DFT results

EuBiW2O9 [#62] was studied in revPBE, where its spin moment of Eu equals 6.03 μB. rock-salt EuSe [Fm-3m] was studied in BLYP, where its spin moment of Eu equals 6.84 μB. Experiment gives it an ordered moment of 6.96 μB (NaCl type, for Eu, extrapolated to 0 K). Within BEEF-vdW, K2EuGeSe5 [P21/c] is found to have a spin moment of Eu of 6.85 μB. Eu [#229] was studied in BLYP, where its spin moment of Eu equals 7.04 μB. In experiments on Eu (bcc, Im-3m), the ordered moment is 5.9 μB (for Eu, neutron diffraction). Within BLYP, Li2EuGeS4 [#121] is found to have a spin moment of Eu of 6.84 μB. Within PBEsol, EuB6 [Pm-3m] is found to have a spin moment of Eu of 6.61 μB. Within r²SCAN, EuCd2P2 [#164] is found to have a spin moment of Eu of 6.82 μB. monazite EuPO4 was studied in BEEF-vdW, where its spin moment of Eu equals 6.21 μB. EuO [#225] was studied in r²SCAN, where its spin moment of Eu equals 6.65 μB. Measurements on it find an ordered moment of 6.9 μB (rock salt, for Eu). EuZnGeS4 [#70] was studied in PBE, where its spin moment of Eu equals 6.75 μB. Within B3LYP, EuMg2Sb2 [P-3m1] is found to have a spin moment of Eu of 6.97 μB. Within r2SCAN+D4, EuAuSb [P63/mmc] is found to have a spin moment of Eu of 6.90 μB. europium iron garnet (Eu3Fe5O12) was studied in r2SCAN+D3, where its spin moment of Eu equals 6.02 μB and its spin moment of Fe equals 3.78 μB. Within rVV10, EuCdGeS4 [#40] is found to have a spin moment of Eu of 6.71 μB. Within PBE, EuIr2Si2 [#139] is found to have a spin moment of Eu of 6.61 μB. Within optB88-vdW, KEuPSe4 [#11] is found to have a spin moment of Eu of 6.75 μB. KEuGeS4 [#4] was studied in r2SCAN+D4, where its spin moment of Eu equals 6.35 μB. Within r²SCAN, EuCdGeSe4 [#40] is found to have a spin moment of Eu of 6.87 μB. Within PBEsol, rock-salt EuTe [#225] is found to have a spin moment of Eu of 6.80 μB. In experiments on it, the ordered moment is 6.94 μB (NaCl type, for Eu, extrapolated to 0 K). Eu3In2P4 [#58] was studied in LAK, where its spin moment of Eu equals 6.86 μB. Within HSEsol, Eu2W3O12 [#15] is found to have a spin moment of Eu of 5.89 μB. EuPd2Si2 [#139] was studied in B3LYP, where its spin moment of Eu equals 6.88 μB. EuSe2 [I4/mcm] was studied in vdW-DF3-opt2, where its spin moment of Eu equals 6.68 μB. scheelite-type EuWO4 was studied in PBE+U, where its spin moment of Eu equals 6.46 μB and its spin moment of W equals 0.34 μB. Within revPBE+D3, EuZn2P2 [#164] is found to have a spin moment of Eu of 6.68 μB. Within r²SCAN, EuOs4Sb12 [Im-3] is found to have a spin moment of Eu of 6.86 μB and a spin moment of Os of 0.14 μB. Within r2SCANh, KEuSiS4 [#4] is found to have a spin moment of Eu of 6.28 μB. EuTiO3 [#221] was studied in rVV10, where its spin moment of Eu equals 6.60 μB. EuMnO3 [Pnma] was studied in HSEsol, where its spin moment of Eu equals 5.87 μB and its spin moment of Mn equals 3.26 μB. Eu2ZnGe2OS6 [#113] was studied in revPBE, where its spin moment of Eu equals 6.78 μB. EuF3 [#62] was studied in r²SCAN, where its spin moment of Eu equals 5.82 μB. Within LDA, EuF2 [Fm-3m] is found to have a spin moment of Eu of 6.67 μB.